When NH2 on Mo(110) in the presence of preadsorbed acac (1.7 ligands/nm²) (1.75 nm² cell, acac: acetylacetonate) is calculated with rev-vdW-DF2 (remark: the search may have missed a lower arrangement of the layer), the d(N_ads–Mo_surf), shortest is 2.17 Å and the maximum N-H bond length within the adsorbate is 1.03 Å.